Relaxed structures from a DFT study of these cases:
- (cyclopentadienyl)tris(dimethylamido)hafnium adsorbed on a full inhibitor layer of benzotriazole (bound by benzotriazole + OH* → C6H4N3* + H2O; 4.2 per nm²) on amorphous HfO2 with 6.7 OH per nm²
- the reaction [C6H4N3]* + HfCp(NMe2)3 → NMe2* + [C6H4N3]Hf(C5H5)(NMe2)2* (HfCp(NMe2)3 = (cyclopentadienyl)tris(dimethylamido)hafnium) at a full inhibitor layer of benzotriazole (bound by benzotriazole + OH* → C6H4N3* + H2O; 4.2 per nm²) on amorphous HfO2 with 6.7 OH per nm²
- the reaction O-H* + HfCp(NMe2)3 → O-Hf(C5H5)(NMe2)2* + HNMe2 (HfCp(NMe2)3 = (cyclopentadienyl)tris(dimethylamido)hafnium) at a full inhibitor layer of benzotriazole (bound by benzotriazole + OH* → C6H4N3* + H2O; 4.2 per nm²) on amorphous HfO2 with 6.7 OH per nm²
- (cyclopentadienyl)tris(dimethylamido)hafnium adsorbed on a full inhibitor layer of benzotriazole (bound by benzotriazole + OH* → C6H4N3* + H2O; 4.2 per nm²), less one molecule per cell, on amorphous HfO2 with 6.7 OH per nm²
- the reaction [C6H4N3]* + HfCp(NMe2)3 → NMe2* + [C6H4N3]Hf(C5H5)(NMe2)2* (HfCp(NMe2)3 = (cyclopentadienyl)tris(dimethylamido)hafnium) at a full inhibitor layer of benzotriazole (bound by benzotriazole + OH* → C6H4N3* + H2O; 4.2 per nm²), less one molecule per cell, on amorphous HfO2 with 6.7 OH per nm²
- the reaction O-H* + HfCp(NMe2)3 → O-Hf(C5H5)(NMe2)2* + HNMe2 (HfCp(NMe2)3 = (cyclopentadienyl)tris(dimethylamido)hafnium) at a full inhibitor layer of benzotriazole (bound by benzotriazole + OH* → C6H4N3* + H2O; 4.2 per nm²), less one molecule per cell, on amorphous HfO2 with 6.7 OH per nm²

They can include metastable forms and reference structures, such as a clean host or a free molecule. Learned potentials proposed many of the starting structures, and made any amorphous part.

A slab (C41H52Hf29N18O58), relaxed in r2SCAN+rVV10 with the first 49 atoms held:
198
Lattice="11.0452 0 0 -0.3012 10.8186 0 0 0 35" pbc="T T F"
H 3.936 6.808 6
O 4.147 7.473 6.655
H 0.503 1.544 7.021
H 2.618 3.776 7.005
O 1.034 0.885 7.479
O 1.971 3.436 7.627
H 6.892 8.544 7.691
O 1.544 9.102 7.87
O 9.528 8.735 8.066
Hf 3.057 7.979 8.209
H 4.377 10.627 8.22
O 2.018 6.307 8.3
O 4.565 9.685 8.312
O 6.901 8.257 8.61
Hf -0.088 9.996 8.559
O 10.165 4.413 8.75
Hf 2.333 1.742 8.914
O 4.261 1.958 8.916
Hf 1.026 4.792 8.981
H 6.879 6.044 8.958
O 9.872 0.572 9.287
O 6.962 5.309 9.578
O 7.571 2.533 9.751
Hf 8.725 8.243 9.782
O 1.72 0.124 9.932
Hf 5.617 9.168 10.042
O 1.548 3.061 10.13
Hf 8.717 4.309 10.109
O 3.958 7.954 10.117
Hf 5.618 2.347 10.356
O 9.403 6.454 10.389
O 10.53 9.066 10.431
O 5.564 0.263 10.567
Hf 8.797 1.012 10.78
O 7.66 9.826 10.836
O 0.983 5.385 10.872
O 5.046 4.194 10.951
O 6.887 7.56 10.973
O 9.74 2.813 11.216
Hf 6.206 5.764 11.69
O 1.466 8.172 11.661
Hf 0.733 10.249 11.7
Hf -0.152 6.857 11.828
Hf 0.517 3.438 11.92
O 7.726 4.499 11.956
O 4.279 2.079 12.061
O 6.846 1.814 12.203
Hf 3.387 7.977 12.179
O 5.192 9.052 12.168
O 9.959 0.188 12.256
O 1.024 1.47 12.339
O 4.172 6.138 12.36
O 2.83 10.21 12.555
Hf 5.163 0.324 12.666
O 10.31 5.069 12.652
Hf 7.368 8.699 12.742
Hf 4.037 3.959 12.79
O 9.365 8.103 12.782
O 2.085 4.05 13.169
O 6.73 6.882 13.442
O 6.667 10.44 13.527
Hf 7.429 3.197 13.581
O 5.802 4.363 13.605
O 0.427 9.906 13.683
Hf 10.78 1.067 13.964
O 0.382 6.953 13.97
O -0.011 3.134 14.087
O 2.969 8.162 14.222
O 8.864 1.787 14.251
O 4.39 0.372 14.618
Hf 2.273 10.118 14.618
O 3.83 3.035 14.717
O 8.275 4.784 14.726
Hf 10.349 5.15 14.665
Hf 10.158 8.59 14.738
O 7.883 8.68 14.917
Hf 7.94 0.213 15.119
O 1.613 1.147 15.08
O 6.549 1.855 15.077
Hf 1.842 3.212 15.134
Hf 7.513 6.593 15.242
O 9.598 10.53 15.322
O 1.166 5.11 15.539
O 9.478 6.818 15.649
Hf 1.937 7.02 15.579
O 0.866 8.739 15.846
O 3.68 6.03 15.933
Hf 4.793 1.835 16.009
N 10.15 3.834 16.592
N 3.264 9.816 16.625
N 0.125 2.973 16.752
O 5.687 3.62 16.851
H 6.651 3.683 16.896
O 6.302 6.327 16.899
O 3.173 3.189 17.072
N 7.213 0.023 17.185
N 3.696 0.147 17.312
Hf 4.4 5.115 17.405
N 3.13 8.76 17.372
N 9.214 3.713 17.502
H 8.872 8.727 17.607
N 6.333 0.954 17.651
H 6.631 6.713 17.726
C 10.866 2.23 17.84
N 1.555 6.441 17.809
H 2.663 2.948 17.858
H 1.354 0.709 17.971
C 9.641 2.725 18.341
C 7.338 10.137 18.272
C 0.483 1.152 18.433
N 2.375 5.539 18.401
N 0.406 6.569 18.403
C 8.288 9.121 18.431
C 3.288 10.608 18.622
C 3.152 9.202 18.663
N 6.188 0.895 18.936
N 5.162 5.824 19.344
C 0.418 5.695 19.449
C 6.662 10.685 19.382
C 9.109 2.227 19.535
C 1.669 5.036 19.455
C 10.984 0.664 19.6
N 4.981 4.524 19.636
H 3.65 1.637 19.748
C 8.506 8.678 19.719
C 3.563 0.56 19.789
H 3.014 7.442 19.93
H 9.265 7.924 19.883
C 3.072 8.521 19.887
H 8.192 2.627 19.954
H 0.112 10.639 20.088
C 9.814 1.22 20.162
N 5.935 6.478 20.174
H 2.907 3.539 20.432
C 1.949 4.038 20.4
C 10.467 5.379 20.381
H 9.495 5.855 20.351
C 6.867 10.198 20.677
C 5.685 4.314 20.771
C 7.798 9.194 20.825
C 3.082 9.29 21.029
C 3.142 10.701 20.98
H 9.443 0.814 21.093
C 6.283 5.556 21.115
H 5.448 2.212 21.266
C 0.951 3.728 21.3
C 10.753 4.391 21.298
H 0.454 8.328 21.418
H 6.33 10.613 21.521
C 5.879 3.164 21.552
H 8.021 8.808 21.812
H 3.396 0.433 21.912
H 1.126 2.944 22.029
H 9.992 4.091 22.01
H 3.033 8.809 22
H 1.726 6.558 22.143
C 7.091 5.674 22.255
H 3.485 6.41 22.307
C -0.062 8.592 22.33
H 0.07 10.812 22.337
H 7.554 6.618 22.52
C 6.673 3.303 22.669
C 2.527 6.345 22.849
C -0.273 9.904 22.81
C 7.27 4.539 23.016
H 2.419 5.299 23.169
H 10.418 6.611 23.171
H 6.856 2.441 23.302
C 10.404 7.688 23.255
H 2.717 1.664 23.679
H 4.645 0.209 23.761
H 7.886 4.589 23.906
N 2.498 7.243 23.985
C 10.067 9.815 24.033
C 9.837 8.443 24.308
H 1.183 1.138 24.401
H 4.547 6.954 24.447
C 2.269 1.067 24.491
Hf 1.277 8.801 24.508
H 4.214 9.42 24.485
N 2.41 10.509 24.459
C 3.857 10.448 24.562
H 9.764 10.641 24.66
C 3.554 6.866 24.916
H 3.443 5.819 25.236
H 9.333 8.049 25.178
H 2.557 1.561 25.432
H 4.513 0.047 25.517
H 3.539 7.495 25.808
H 0.461 6.578 26.254
N 1.174 8.538 26.529
C 0.644 7.299 27.057
H 1.863 10.407 27.167
H 10.739 7.448 27.596
C 1.449 9.488 27.583
H 1.346 6.829 27.763
H 0.542 9.747 28.153
H 2.174 9.085 28.307

A slab (C41H52Hf29N18O58), relaxed in r2SCAN+rVV10 with the first 49 atoms held:
198
Lattice="11.0452 0 0 -0.3012 10.8186 0 0 0 35" pbc="T T F"
H 3.936 6.808 6
O 4.147 7.473 6.655
H 0.503 1.544 7.021
H 2.618 3.776 7.005
O 1.034 0.885 7.479
O 1.971 3.436 7.627
H 6.892 8.544 7.691
O 1.544 9.102 7.87
O 9.528 8.735 8.066
Hf 3.057 7.979 8.209
H 4.377 10.627 8.22
O 2.018 6.307 8.3
O 4.565 9.685 8.312
O 6.901 8.257 8.61
Hf -0.088 9.996 8.559
O 10.165 4.413 8.75
Hf 2.333 1.742 8.914
O 4.261 1.958 8.916
Hf 1.026 4.792 8.981
H 6.879 6.044 8.958
O 9.872 0.572 9.287
O 6.962 5.309 9.578
O 7.571 2.533 9.751
Hf 8.725 8.243 9.782
O 1.72 0.124 9.932
Hf 5.617 9.168 10.042
O 1.548 3.061 10.13
Hf 8.717 4.309 10.109
O 3.958 7.954 10.117
Hf 5.618 2.347 10.356
O 9.403 6.454 10.389
O 10.53 9.066 10.431
O 5.564 0.263 10.567
Hf 8.797 1.012 10.78
O 7.66 9.826 10.836
O 0.983 5.385 10.872
O 5.046 4.194 10.951
O 6.887 7.56 10.973
O 9.74 2.813 11.216
Hf 6.206 5.764 11.69
O 1.466 8.172 11.661
Hf 0.733 10.249 11.7
Hf -0.152 6.857 11.828
Hf 0.517 3.438 11.92
O 7.726 4.499 11.956
O 4.279 2.079 12.061
O 6.846 1.814 12.203
Hf 3.387 7.977 12.179
O 5.192 9.052 12.168
O 9.958 0.188 12.256
O 1.024 1.47 12.339
O 4.172 6.138 12.36
O 2.83 10.21 12.554
Hf 5.164 0.324 12.665
O 10.31 5.069 12.653
Hf 7.368 8.699 12.742
Hf 4.037 3.959 12.789
O 9.365 8.104 12.782
O 2.085 4.05 13.169
O 6.73 6.882 13.442
O 6.668 10.44 13.526
Hf 7.43 3.198 13.582
O 5.802 4.363 13.605
O 0.426 9.906 13.683
Hf 10.78 1.067 13.964
O 0.381 6.953 13.971
O -0.011 3.134 14.087
O 2.968 8.162 14.222
O 8.864 1.787 14.252
O 4.389 0.372 14.617
Hf 2.274 10.118 14.616
O 3.83 3.035 14.716
O 8.275 4.784 14.726
Hf 10.35 5.151 14.665
Hf 10.158 8.59 14.739
O 7.883 8.68 14.917
Hf 7.939 0.212 15.119
O 1.613 1.146 15.079
O 6.549 1.854 15.076
Hf 1.841 3.213 15.133
Hf 7.512 6.593 15.243
O 9.598 10.53 15.323
O 1.166 5.11 15.539
Hf 1.938 7.021 15.579
O 9.478 6.818 15.65
O 0.865 8.739 15.847
O 3.681 6.028 15.93
Hf 4.793 1.834 16.008
N 10.151 3.835 16.593
N 3.265 9.812 16.621
N 0.125 2.971 16.75
O 5.686 3.617 16.851
H 6.651 3.681 16.895
O 6.302 6.324 16.899
O 3.173 3.187 17.071
N 7.21 0.018 17.182
N 3.692 0.142 17.311
Hf 4.398 5.111 17.402
N 3.135 8.754 17.366
N 9.216 3.71 17.503
N 6.329 0.948 17.649
H 8.866 8.719 17.602
H 6.637 6.7 17.728
C 10.865 2.223 17.833
N 1.556 6.441 17.809
H 2.663 2.947 17.857
H 1.348 0.697 17.953
C 9.641 2.717 18.337
C 7.333 10.129 18.268
C 0.48 1.139 18.419
N 2.374 5.537 18.399
N 0.406 6.567 18.402
C 8.281 9.111 18.426
C 3.285 10.601 18.62
C 3.156 9.194 18.658
N 6.182 0.886 18.934
N 5.165 5.809 19.344
C 1.667 5.03 19.45
C 0.417 5.689 19.445
C 6.655 10.674 19.378
C 9.108 2.213 19.529
C 10.98 0.646 19.583
N 4.974 4.511 19.636
H 3.631 1.627 19.749
C 8.496 8.665 19.713
C 3.554 0.549 19.788
H 8.192 2.612 19.949
H 3.034 7.43 19.922
H 9.253 7.909 19.877
C 3.084 8.51 19.881
C 9.812 1.202 20.149
H 0.105 10.617 20.066
N 5.948 6.455 20.171
H 9.493 5.846 20.346
H 2.904 3.53 20.421
C 1.946 4.028 20.391
C 10.465 5.37 20.375
C 6.856 10.182 20.672
C 5.681 4.293 20.767
C 7.785 9.178 20.819
C 3.091 9.276 21.024
C 3.14 10.688 20.978
H 9.44 0.789 21.078
C 6.293 5.529 21.109
H 5.432 2.192 21.257
C 0.948 3.715 21.29
C 10.75 4.378 21.288
H 0.461 8.326 21.405
C 5.871 3.14 21.543
H 6.315 10.594 21.516
H 8.004 8.787 21.806
H 3.39 0.417 21.911
H 1.123 2.929 22.016
H 9.988 4.076 21.998
H 3.047 8.792 21.993
C 7.109 5.638 22.244
H 1.718 6.541 22.15
H 3.477 6.396 22.313
C -0.061 8.589 22.314
H 0.081 10.808 22.331
H 7.582 6.576 22.508
C 6.675 3.269 22.654
C -0.271 9.9 22.796
C 2.521 6.335 22.858
C 7.283 4.5 23.001
H 10.403 6.607 23.143
H 2.415 5.293 23.189
C 10.393 7.684 23.23
H 6.858 2.404 23.281
H 2.661 1.657 23.686
H 4.625 0.238 23.755
H 7.908 4.54 23.886
N 2.492 7.247 23.984
C 10.055 9.809 24.011
C 9.817 8.438 24.279
H 4.545 6.984 24.444
H 4.22 9.432 24.446
H 1.161 1.114 24.462
C 2.249 1.054 24.514
Hf 1.263 8.8 24.499
N 2.404 10.502 24.463
C 3.852 10.454 24.548
H 9.747 10.635 24.637
C 3.554 6.886 24.914
H 9.305 8.042 25.144
H 3.455 5.839 25.239
H 2.565 1.55 25.444
H 4.514 0.035 25.508
H 3.532 7.519 25.804
H 0.437 6.575 26.235
N 1.14 8.536 26.519
C 0.601 7.299 27.04
H 1.841 10.397 27.166
H 10.686 7.447 27.561
C 1.406 9.484 27.575
H 1.291 6.832 27.759
H 0.493 9.757 28.127
H 2.111 9.072 28.314

A slab (C41H52Hf29N18O58), relaxed in r2SCAN+rVV10 with the first 49 atoms held:
198
Lattice="11.0452 0 0 -0.3012 10.8186 0 0 0 35" pbc="T T F"
H 3.936 6.808 6
O 4.147 7.473 6.655
H 0.503 1.544 7.021
H 2.618 3.776 7.005
O 1.034 0.885 7.479
O 1.971 3.436 7.627
H 6.892 8.544 7.691
O 1.544 9.102 7.87
O 9.528 8.735 8.066
Hf 3.057 7.979 8.209
H 4.377 10.627 8.22
O 2.018 6.307 8.3
O 4.565 9.685 8.312
O 6.901 8.257 8.61
Hf -0.088 9.996 8.559
O 10.165 4.413 8.75
Hf 2.333 1.742 8.914
O 4.261 1.958 8.916
Hf 1.026 4.792 8.981
H 6.879 6.044 8.958
O 9.872 0.572 9.287
O 6.962 5.309 9.578
O 7.571 2.533 9.751
Hf 8.725 8.243 9.782
O 1.72 0.124 9.932
Hf 5.617 9.168 10.042
O 1.548 3.061 10.13
Hf 8.717 4.309 10.109
O 3.958 7.954 10.117
Hf 5.618 2.347 10.356
O 9.403 6.454 10.389
O 10.53 9.066 10.431
O 5.564 0.263 10.567
Hf 8.797 1.012 10.78
O 7.66 9.826 10.836
O 0.983 5.385 10.872
O 5.046 4.194 10.951
O 6.887 7.56 10.973
O 9.74 2.813 11.216
Hf 6.206 5.764 11.69
O 1.466 8.172 11.661
Hf 0.733 10.249 11.7
Hf -0.152 6.857 11.828
Hf 0.517 3.438 11.92
O 7.726 4.499 11.956
O 4.279 2.079 12.061
O 6.846 1.814 12.203
Hf 3.387 7.977 12.179
O 5.192 9.052 12.168
O 9.958 0.188 12.256
O 1.024 1.47 12.339
O 4.172 6.138 12.361
O 2.83 10.21 12.555
Hf 5.164 0.324 12.665
O 10.309 5.069 12.653
Hf 7.368 8.699 12.741
Hf 4.037 3.96 12.789
O 9.366 8.104 12.782
O 2.085 4.05 13.17
O 6.73 6.882 13.442
O 6.668 10.44 13.525
Hf 7.43 3.198 13.581
O 5.801 4.363 13.605
O 0.427 9.906 13.683
Hf 10.78 1.067 13.964
O 0.382 6.953 13.971
O -0.011 3.134 14.086
O 2.968 8.163 14.223
O 8.865 1.788 14.251
O 4.39 0.373 14.617
Hf 2.275 10.119 14.617
O 3.83 3.035 14.716
O 8.274 4.784 14.727
Hf 10.348 5.15 14.665
Hf 10.158 8.591 14.738
O 7.882 8.68 14.917
Hf 7.939 0.213 15.117
O 1.613 1.147 15.079
O 6.55 1.855 15.077
Hf 1.841 3.213 15.133
Hf 7.512 6.594 15.243
O 9.598 10.53 15.322
O 1.164 5.109 15.539
O 9.478 6.819 15.649
Hf 1.935 7.02 15.576
O 0.865 8.739 15.847
O 3.679 6.031 15.933
Hf 4.793 1.837 16.008
N 10.15 3.833 16.593
N 3.263 9.819 16.626
N 0.124 2.969 16.749
O 5.686 3.621 16.849
H 6.651 3.683 16.897
O 6.301 6.327 16.901
O 3.172 3.192 17.071
N 7.209 0.017 17.18
N 3.691 0.153 17.311
Hf 4.398 5.116 17.403
N 3.133 8.764 17.375
N 9.213 3.706 17.501
H 8.86 8.712 17.589
N 6.332 0.949 17.651
H 6.626 6.721 17.725
C 10.862 2.218 17.83
N 1.553 6.443 17.808
H 1.344 0.691 17.946
H 2.662 2.952 17.857
C 9.637 2.711 18.333
C 7.33 10.122 18.262
C 0.475 1.132 18.413
N 2.373 5.541 18.399
N 0.402 6.566 18.399
C 8.276 9.101 18.415
C 3.284 10.616 18.622
C 3.153 9.209 18.665
N 6.185 0.881 18.935
C 1.664 5.03 19.447
C 0.412 5.687 19.441
N 5.156 5.816 19.351
C 6.654 10.664 19.375
C 9.103 2.204 19.522
C 10.973 0.635 19.574
N 4.98 4.514 19.634
H 3.642 1.645 19.746
C 8.491 8.648 19.7
C 3.559 0.567 19.788
H 8.186 2.602 19.943
H 3.026 7.449 19.932
H 9.247 7.891 19.859
C 3.079 8.528 19.889
C 9.805 1.19 20.14
H 0.097 10.603 20.055
N 5.92 6.469 20.189
H 9.486 5.837 20.338
H 2.903 3.533 20.42
C 1.944 4.029 20.387
C 10.459 5.364 20.368
C 6.855 10.166 20.666
C 5.68 4.3 20.772
C 7.782 9.159 20.808
C 3.089 9.298 21.03
C 3.145 10.709 20.98
H 9.43 0.775 21.067
C 6.27 5.543 21.126
H 5.455 2.194 21.25
C 0.944 3.712 21.283
C 10.745 4.372 21.281
H 0.427 8.261 21.399
C 5.878 3.146 21.545
H 6.316 10.575 21.512
H 8.001 8.762 21.793
H 3.403 0.441 21.912
H 1.12 2.925 22.008
H 9.982 4.066 21.989
H 3.046 8.817 22.002
H 1.738 6.541 22.117
H 3.503 6.445 22.241
C 7.072 5.659 22.27
C -0.081 8.528 22.315
H 0.025 10.748 22.296
H 7.526 6.603 22.546
C 6.668 3.282 22.666
C 2.561 6.352 22.805
C 10.742 9.842 22.782
C 7.254 4.52 23.024
H 2.491 5.304 23.129
H 10.437 6.549 23.186
H 6.855 2.417 23.292
C 10.409 7.627 23.258
H 2.647 1.68 23.612
H 4.579 0.253 23.852
H 7.865 4.567 23.919
N 2.531 7.25 23.943
C 10.05 9.758 24.014
H 1.071 1.149 24.23
C 9.843 8.387 24.309
C 2.146 1.099 24.405
H 4.602 7.05 24.359
N 2.311 10.55 24.447
Hf 1.273 8.781 24.475
C 3.749 10.524 24.649
H 9.745 10.589 24.634
H 4.132 9.502 24.651
C 3.623 6.905 24.843
H 3.568 5.847 25.139
H 9.357 7.995 25.19
H 2.355 1.625 25.35
H 4.334 0.176 25.604
H 3.593 7.509 25.752
H 0.684 6.473 26.203
N 1.206 8.489 26.494
C 0.773 7.207 27.01
H 1.692 10.417 27.144
H -0.203 7.27 27.518
C 1.346 9.465 27.549
H 1.492 6.805 27.739
H 0.396 9.643 28.078
H 2.073 9.132 28.307

A slab (C41H52Hf29N18O58), relaxed in r2SCAN+rVV10 with the first 49 atoms held:
198
Lattice="11.0452 0 0 -0.3012 10.8186 0 0 0 35" pbc="T T F"
H 3.936 6.808 6
O 4.147 7.473 6.655
H 0.503 1.544 7.021
H 2.618 3.776 7.005
O 1.034 0.885 7.479
O 1.971 3.436 7.627
H 6.892 8.544 7.691
O 1.544 9.102 7.87
O 9.528 8.735 8.066
Hf 3.057 7.979 8.209
H 4.377 10.627 8.22
O 2.018 6.307 8.3
O 4.565 9.685 8.312
O 6.901 8.257 8.61
Hf -0.088 9.996 8.559
O 10.165 4.413 8.75
Hf 2.333 1.742 8.914
O 4.261 1.958 8.916
Hf 1.026 4.792 8.981
H 6.879 6.044 8.958
O 9.872 0.572 9.287
O 6.962 5.309 9.578
O 7.571 2.533 9.751
Hf 8.725 8.243 9.782
O 1.72 0.124 9.932
Hf 5.617 9.168 10.042
O 1.548 3.061 10.13
Hf 8.717 4.309 10.109
O 3.958 7.954 10.117
Hf 5.618 2.347 10.356
O 9.403 6.454 10.389
O 10.53 9.066 10.431
O 5.564 0.263 10.567
Hf 8.797 1.012 10.78
O 7.66 9.826 10.836
O 0.983 5.385 10.872
O 5.046 4.194 10.951
O 6.887 7.56 10.973
O 9.74 2.813 11.216
Hf 6.206 5.764 11.69
O 1.466 8.172 11.661
Hf 0.733 10.249 11.7
Hf -0.152 6.857 11.828
Hf 0.517 3.438 11.92
O 7.726 4.499 11.956
O 4.279 2.079 12.061
O 6.846 1.814 12.203
Hf 3.387 7.977 12.179
O 5.192 9.052 12.168
O 9.962 0.178 12.254
O 1.022 1.469 12.335
O 4.168 6.135 12.366
O 10.307 5.062 12.64
O 2.836 10.22 12.572
Hf 5.131 0.311 12.675
Hf 7.361 8.706 12.736
Hf 4.04 3.959 12.785
O 9.365 8.106 12.77
O 2.091 4.034 13.168
O 6.724 6.886 13.433
O 6.651 10.443 13.524
Hf 7.433 3.192 13.575
O 5.801 4.36 13.614
O 0.442 9.909 13.687
O 0.375 6.946 13.946
Hf 10.783 1.066 13.958
O -0.014 3.135 14.081
O 8.868 1.787 14.233
O 2.951 8.176 14.221
O 4.401 0.334 14.671
O 3.837 3.05 14.732
O 8.294 4.783 14.702
Hf 10.358 5.148 14.651
Hf 10.154 8.594 14.714
Hf 2.269 10.097 14.679
O 7.898 8.687 14.893
Hf 7.945 0.214 15.102
O 1.604 1.142 15.08
O 6.571 1.868 15.11
Hf 1.835 3.193 15.132
Hf 7.535 6.59 15.22
O 9.605 10.53 15.314
O 1.192 5.095 15.517
O 9.498 6.821 15.636
Hf 1.909 7.004 15.57
O 0.872 8.731 15.837
Hf 4.8 1.856 16.02
O 3.701 6.318 16.083
N 10.159 3.887 16.608
N 0.07 2.951 16.733
O 6.353 6.229 16.842
N 3.056 10.041 16.876
O 5.661 3.532 17.034
H 6.622 3.637 16.985
O 3.11 3.302 17.064
N 6.975 10.767 17.166
N 3.599 0.462 17.374
Hf 4.392 5.14 17.426
N 9.244 3.835 17.546
H 9.006 8.696 17.498
N 6.331 0.79 17.66
H 6.781 6.251 17.711
H 1.07 0.52 17.836
C 10.776 2.216 17.82
H 2.572 3.063 17.832
N 1.495 6.454 17.807
N 2.743 9.175 17.796
C 7.41 10.009 18.211
C 8.385 9.014 18.325
C 0.284 1.048 18.354
C 9.616 2.811 18.368
N 2.434 5.727 18.45
N 0.373 6.548 18.46
C 3.385 0.373 18.712
N 6.153 0.633 18.935
C 2.737 9.849 18.977
N 5.149 5.481 19.305
C 6.675 10.444 19.333
C 10.779 0.589 19.529
H 6.113 3.617 19.524
H 4.367 7.431 19.465
H 3.755 2.341 19.56
C 9.074 2.338 19.57
C 1.863 5.332 19.622
C 0.545 5.84 19.615
C 8.574 8.471 19.58
C 3.427 1.324 19.738
H 9.352 7.728 19.695
H 8.21 2.803 20.027
C 5.991 4.566 20.05
H -0.173 10.507 19.983
C 9.696 1.251 20.147
C 4.926 6.697 20.053
H 6.995 4.988 20.236
C 2.405 9.423 20.27
H 5.875 7.163 20.352
H 2.124 8.394 20.464
C 6.853 9.863 20.592
H 3.372 4.23 20.734
C 2.351 4.589 20.706
C 10.713 5.576 20.676
H 9.684 5.915 20.66
C 7.814 8.878 20.698
C 3.073 0.903 20.998
H 5.561 4.346 21.039
H 4.353 6.495 20.972
H 9.316 0.851 21.077
C 2.414 10.379 21.263
H 6.25 10.181 21.434
C 0.157 4.838 21.733
H 7.994 8.402 21.656
H 3.068 1.618 21.814
C 1.483 4.359 21.754
H 4.887 8.245 22.328
H 2.14 10.101 22.273
H 2.636 6.776 22.464
H 7.761 0.841 22.619
H 1.839 3.806 22.616
H 10.555 4.616 22.572
C 7.343 1.796 22.912
H 9.278 2.737 22.892
H 5.308 1.077 22.954
C 5.984 1.911 23.104
C 8.222 2.89 23.079
C 4.135 8.307 23.102
C 2.941 7.543 23.162
C 5.504 3.167 23.493
C 7.767 4.135 23.455
H 8.437 4.977 23.582
C 6.39 4.261 23.668
N 4.234 3.584 23.775
N 5.619 5.308 24.037
N 4.349 4.846 24.087
H 7.265 7.338 24.097
C 4.16 9.173 24.223
C 2.244 7.918 24.329
H 4.945 9.871 24.474
H 1.311 7.495 24.668
H 7.364 8.98 24.764
C 7.31 7.908 25.029
C 2.998 8.925 24.988
Hf 4.429 6.875 25.074
H 8.258 7.657 25.529
N 6.172 7.614 25.873
H 2.741 9.413 25.916
N 3.483 6.431 26.798
H 5.133 5.104 26.88
H 6.19 9.479 26.891
H 1.747 7.572 27.063
C 6.226 8.393 27.09
C 4.227 5.359 27.446
H 3.627 4.443 27.531
C 2.297 6.765 27.544
H 1.623 5.902 27.638
H 7.159 8.204 27.643
H 5.387 8.146 27.742
H 4.558 5.652 28.452
H 2.549 7.088 28.565
